Simulation summary

prereaction complex for gas-phase formation of Ta(CH3)2Cl2I and CH4 from Ta(CH3)3Cl2 and HI by protonolysis, singlet by ωB97X-D3(BJ) => entropy change from the isolated reactants at 298 K and 1 bar -106.8 J/(mol K), overall charge on the first reactant's atoms by Hirshfeld (stockholder) partitioning -0.03 e
prereaction complex for gas-phase formation of Ti(CH3O)4 and HI from Ti(CH3O)3I and CH3OH by protonolysis, singlet by ωB97X-D3(BJ) => entropy change from the isolated reactants at 298 K and 1 bar -165.8 J/(mol K), overall charge on the first reactant's atoms by Hirshfeld (stockholder) partitioning -0.20 e
pre-reaction adduct of Rh(Me-amd)(CO) and H2S on the gas-phase oxidative-addition path to RhH(Me-amd)(SH)(CO), singlet; Me-amd: N,N'-dimethylacetamidinate by ωB97X-D3(BJ) => entropy change from the isolated reactants at 298 K and 1 bar -147.2 J/(mol K), overall charge on the first reactant's atoms by Hirshfeld (stockholder) partitioning -0.17 e
an intermediate of the gas-phase ligand exchange Ti(CH3)Br3 + Al(CH3)3 → Ti(CH3)2Br2 + Al(CH3)2Br, singlet, with both the old and the new bonds by ωB97X-D3(BJ) => entropy change from the isolated reactants at 298 K and 1 bar -194.8 J/(mol K), length of the additional Ti-Al bond between the two reactants 2.66 angstrom, Mayer bond order of the extra titanium–aluminum bond connecting the two reactant fragments 0.23, length of the additional Ti-C bond between the two reactants 2.55 angstrom, Mayer bond order of the extra titanium–carbon bond connecting the two reactant fragments 0.39, overall charge on the first reactant's atoms by Hirshfeld (stockholder) partitioning -0.10 e
the product complex of the gas-phase abstraction Ti(N(CH3)2)2Cl2 + SiH3 → Ti(N(CH3)2)2Cl + SiH3Cl, doublet by ωB97X-D3(BJ) => entropy change from the isolated reactants at 298 K and 1 bar -142.3 J/(mol K), overall charge on the first reactant's atoms by Hirshfeld (stockholder) partitioning -0.17 e, α minus β electron population on the first reactant's atoms 0.99
post-reaction complex for the gas-phase ligand metathesis Ta(CH3)2Br3 + Al(CH3)3 → Ta(CH3)3Br2 + Al(CH3)2Br, singlet by ωB97X-D3(BJ) => entropy change from the isolated reactants at 298 K and 1 bar -190.0 J/(mol K), length of the additional Br-Al bond between the two reactants 2.48 angstrom, Mayer bond order of the extra bromine–aluminum bond connecting the two reactant fragments 0.55, overall charge on the first reactant's atoms by Hirshfeld (stockholder) partitioning 0.11 e
pre-reaction complex of the gas-phase ligand exchange Mo(CH3)2F4 + Al(CH3)3 → Mo(CH3)3F3 + Al(CH3)2F, singlet by ωB97X-D3(BJ) => entropy change from the isolated reactants at 298 K and 1 bar -164.1 J/(mol K), overall charge on the first reactant's atoms by Hirshfeld (stockholder) partitioning 0.30 e
product complex of the gas-phase protolysis MnCp2 + HI → MnCpI + CpH, sextet by ωB97X-D3(BJ) (remark: a ground state's spin is unsure) => entropy change from the isolated reactants at 298 K and 1 bar -125.4 J/(mol K)
reactant complex of the gas-phase ligand exchange Zr(N(CH3)2)4 + SiH2Cl2 → Zr(N(CH3)2)3Cl + SiH2ClN(CH3)2, singlet by ωB97X-D3(BJ) => entropy change from the isolated reactants at 298 K and 1 bar -216.6 J/(mol K), length of the additional Zr-Si bond between the two reactants 2.94 angstrom, Mayer bond order of the extra zirconium–silicon bond connecting the two reactant fragments 0.20, length of the additional Zr-H bond between the two reactants 2.06 angstrom, Mayer bond order of the extra zirconium–hydrogen bond connecting the two reactant fragments 0.31, overall charge on the first reactant's atoms by Hirshfeld (stockholder) partitioning 0.16 e
prereaction complex for gas-phase formation of Ti(NH2)3F and HF from Ti(NH2)2F2 and NH3 by protonolysis, singlet by ωB97X-D3(BJ) => entropy change from the isolated reactants at 298 K and 1 bar -151.3 J/(mol K), overall charge on the first reactant's atoms by Hirshfeld (stockholder) partitioning -0.29 e
pre-reaction complex of the gas-phase oxidative addition Co(CO)3 + HBr → CoHBr(CO)3, doublet by ωB97X-D3(BJ) => entropy change from the isolated reactants at 298 K and 1 bar -113.2 J/(mol K), overall charge on the first reactant's atoms by Hirshfeld (stockholder) partitioning -0.21 e, α minus β electron population on the first reactant's atoms 0.98
intermediate of the gas-phase ligand exchange AlH(C2H5)2 + AlH3 → AlH2(C2H5) + AlH2(C2H5), singlet, with both the old and the new bonds by ωB97X-D3(BJ) => entropy change from the isolated reactants at 298 K and 1 bar -162.5 J/(mol K), aluminum–aluminum distance for the additional bond joining the two reactants 2.56 angstrom, Mayer bond index of the additional Al–Al bond between the reactant fragments 0.30, overall charge on the first reactant's atoms by Hirshfeld (stockholder) partitioning 0.07 e